| crystal | space group | system | theory | remark | formation energy [eV] |
|---|---|---|---|---|---|
| cubic rubidium trifluorocadmate | - | neutral interstitial Cd (Cd(i)), 40-atom cell, from the pure elements | LDA | doubtful: it includes the strain energy of another functional's geometry | 2.37 |
| InGaSSe | - | neutral vacancy on the S sublattice (V(S)) in a sheet, 36-atom cell, from the pure elements | SevenNet-l3i5+D3(BJ) (machine-learned potential) | - | 1.63 |
| SnGeO2 | P4/nmm | neutral Cu interstitial, 32-atom cell, from the pure elements | optB88-vdW | doubtful: it includes the strain energy of another functional's geometry | 2.52 |
| monoclinic Cu2ScAlO4 | P2/m | neutral vacancy on the Al sublattice (V(Al)), 32-atom cell, from the pure elements | PET-OMat-S (machine-learned potential) | - | 7.94 |
| trigonal Ga2AlP3 | P3m1 | neutral vacancy on the Al sublattice (V(Al)) (site 1 of 2), 36-atom cell, from the pure elements | GGA-PBEsol | doubtful | 4.92 |
| MgSn3O4 | P21/m | neutral O vacancy (site 1 of 4), 32-atom cell, from the pure elements | LDA | doubtful: it includes the strain energy of another functional's geometry | 4.47 |
| trigonal Ga3Al5As8 | P3m1 | neutral Ga-on-Al antisite defect (Ga(Al)) (site 5 of 5), 48-atom cell, from the pure elements | GGA-PBE | - | 0.30 |
| alpha-cuprous tetrachloroaluminate | - | neutral vacancy on the Cu sublattice (V(Cu)), 24-atom cell, from the pure elements | MACE-MPA-0 (machine-learned potential) | - | -0.07 |